Calculated properties

Crystal; Space group; Case; Method; Average DOS within approximately ±0.4 eV of the Fermi level [states/eV per atom]
MgP2Pd5Y; P4/mmm, tetragonal; neutral vacancy on the Pd sublattice (VPd) (14-fold site), 36-atom cell; DFT (PBEsol); 0.296